Computed values

wurtzite Al₀.₆₇Sc₀.₃₃N doped with 16.7% Ga on the cation sites ((0001) film, -2% biaxial strain, one Al₂₄Sc₁₆Ga₈N₄₈ SQS, lowest-barrier unconstrained switching path found, 48 f.u.) was studied in r2SCAN+rVV10 (remark: not checked against measurements), where its polarization switching barrier equals 77.5 meV per formula unit.
Within DFT (r2SCAN), polar orthorhombic (Pca21) HfO₂ with Ti on 18.8% of the cation sites (no applied stress, one quasirandom Hf₂₆Ti₆O₆₄ supercell, single-domain homogeneous reversal by way of the T phase (P4_2/nmc)) (remark: not checked against measurements; the tetragonal structure is distorted) is found to have a polarization switching barrier of 51.5 meV per formula unit, an energy of the polarization-reversed state with respect to the starting state, for a fixed dopant arrangement of -1.6 meV per formula unit and a c-axis spontaneous polarization, half the polarization change on switching of 47.5 μC/cm².